Calculations on C15 UOs2 with r²SCAN, from the Fermi surface yield a ⟨ω_p⟩ of 2.68 eV.

Calculations on Cu2Ag2Sn in P21/m with r²SCAN+rVV10, from the Fermi surface yield a ⟨ω_p⟩ of 7.12 eV.